Calculated properties

According to r2SCAN+D3(BJ), a 2D form of indium monotelluride [R3m, #160] (2 layers thick) (remark: doubtful: it includes the strain energy of another functional's geometry) has a cleavage energy of 0.2 J/m².

At the PBE+D3(BJ) level, a sheet of 1T-TiSe2 [P-3m1] (4 layers) shows a cleavage energy of 0.6 J/m².